Simulation summary

At the r2SCAN with HSE06 band edges level, a Si-on-N substitution in anti-ReO3 Cu3N (in equilibrium with the phases into which the crystal would decompose) shows a formation energy with Fermi level at valence band top (charge +1) of 3.46 eV, a formation energy with Fermi level at valence band top (charge 0) of 4.31 eV and a formation energy with Fermi level at valence band top (charge -1) of 5.71 eV. According to HSE06, a defect pair of an O monovacancy and interstitial H in ZrSiO4 (I4_1/amd) has a net spin moment (charge +3) of 0 μB, a net spin moment (charge -1) of 0 μB, a net spin moment (charge -2) of 1 μB and a net spin moment (charge -3) of 0 μB. According to r2SCAN with HSE06 band edges, a F-on-O substitution in Lu2WO6 (P2_12_12_1) (site 4a at 0.09 0.84 0.03, in the growth that favours it most) has a formation energy with Fermi level in mid gap of -0.59 eV. According to r2SCAN+rVV10, PtSn3S8 (R-3m) has a layer ionisation energy of 6.79 eV, a layer electron affinity of 5.01 eV, a layer thickness between outermost nuclei of 2.97 Å, a layer strain when freed of 0.0 %, a layer spacing in the crystal of 5.92 Å and a shortest contact between layers of 3.64 Å.